Crystal & Symmetry & System & Method & Remark & Result \\
\hline
Au3InAl & P21/m & - & LDA & - & density of states within about 0.2 eV of the Fermi level 0.275 states/eV per atom \\
IrLi₂Si₃ & P6₃/mmc & - & r2SCAN & - & volume 14.1 Å³ per atom \\
Sb4As2Se2S & C2/m & - & SevenNet-l3i5 (machine-learned potential) & doubtful: it relaxed to a cell whose proportions differ from the given one's by over 8% & transverse speed of sound in a polycrystal 1.239 km/s; elastic Debye temperature 134.1 K \\
Ir₁₃Fe₃ & Amm2 & neutral Ir vacancy (site 2 of 7), 32-atom cell & r²SCAN+rVV10 & - & density of states within about 0.4 eV of the Fermi level 0.906 states/eV per atom; spin polarisation near the Fermi level 3.63 %; largest spin moment on one atom 3.260 μB \\
CaP & P6̄2m & Sb dopant on a P site (site 2 of 2), 1 in 36 & vdW-DF3-opt1 & doubtful: it includes the strain energy of another functional's geometry & substitution energy 0.83 eV \\
(001)-oriented NiIr surface & I4₁/amd & 9.3 Å film & r2SCAN & - & work function 5.34 eV \\
Zr4NiPtGe2Si2 & Cm & - & r2SCAN & - & transverse speed of sound in a polycrystal 3.205 km/s; elastic Debye temperature 414.0 K \\
PdScMg₂ & F4̄3m & - & r2SCAN & - & lattice constant a 6.698 Å; density 4.420 g/cm³; mean distance to the nearest neighbour 2.901 Å; shortest distance between two atoms 2.901 Å \\
Ga₇Pt₂Sc & I4/mmm & neutral Sc antisite on the Ga site (10-fold site), 30-atom cell & r2SCAN & - & mean outward shift of the defect site's first shell of neighbours 0.027 Å; largest shift of a host atom 0.045 Å \\
(010)-oriented HgNaSe surface & C2/m & 10.7 Å film & r²SCAN+SOC & doubtful: it includes the strain energy of another functional's geometry & surface energy 0.23 J/m² \\
K4CdP2 & R-3m & - & PBEsol & - & volume 35.1 Å³ per atom \\
ordered InTe₀.₅Se₀.₅ & P2/m & - & PET-MAD-S 1.6+D3(BJ) (machine-learned potential) & - & shear modulus (Hill average) 13.27 GPa; Young's modulus (Hill average) 33.96 GPa; highest zone-centre vibration of the computed cell 221.6 cm⁻¹; energy of mixing from InTe and InSe in the R-3m structure 9.42 meV/atom; Poisson's ratio (Hill average) 0.279 \\